Calculated properties

Ti6IrGa2 [P-62m, #189] by DFT-r2SCAN => V/N 16.4 Å³/atom
BaSrCdLaTe4 [P2/m, #10] by MS0 => mean density of states in a window of roughly ±0.2 eV centred on EF 0.547 states/eV per atom
Mo2O2ICl7 [P1, #1], (100) in-plane biaxial strain of -0.75% by rev-vdW-DF2 => V/N 23.8 Å³/atom
CI3F [Pnma], on the lattice of CBr3F by HSE06+D3(BJ) => average electron effective mass 0.82 m₀